Calculated properties

r²SCAN gives Li5US5 [C2/m] a heat of formation of -1.54 eV per atom.
r²SCAN predicts that CaAuTiNbO6 [R3] has a heat of formation of -2.57 eV per atom.
r2SCAN+rVV10 gives TiTa2 [P-3m1] a heat of formation of 0.06 eV per atom.
PBEsol predicts that Li2PdH4 [I4/mmm] has a heat of formation of -0.35 eV per atom.